Calculated properties

Compound, Symmetry, Case, Method, Remark, Volume [A^3/atom]
Mn₂CoS₂O₄, #8, -1.6% uniaxial strain along [010], rVV10, -, 13.1
InGa₃N₂As₂, #160, at 4 GPa, DFT-PBEsol, doubtful: the cell's symmetry or starting geometry may have kept it from a lower structure, 17.0